Calculated properties

crystal & space group & case & theory & remark & result \\
\hline
monoclinic HfO$_2$ & - & point defect Pd$_{\mathrm{Hf}}$, charge state -3, total spin 1/2, approximate point group C1 & r2SCAN on HSE06 geometries & - & net spin on all the Hf atoms 0.03 electrons; net spin on all the O atoms 0.23 electrons; net spin on all the Pd atoms 0.74 electrons \\
HfZrO4 & Pc & Y on Hf's site, polar orthorhombic phase, Hf and Zr in alternate (001) planes, charge 0, spin 1/2, about C1 symmetry & HSE06 & a lower, rearranged state exists; the defect's images may have set the spin's place & net spin on all the Hf atoms -0.03 electrons; net spin on all the O atoms 1.04 electrons; net spin on all the Y atoms 0.00 electrons; net spin on all the Zr atoms -0.01 electrons \\
HfSiO4 & I41/amd & P on Si's site next to Ti on Hf's site, charge -2, spin 1/2, about C1 symmetry & r2SCAN on HSE06 geometries & - & net spin on all the Hf atoms 0.01 electrons; net spin on all the O atoms 0.06 electrons; net spin on all the P atoms 0.00 electrons; net spin on all the Si atoms 0.00 electrons; net spin on all the Ti atoms 0.92 electrons \\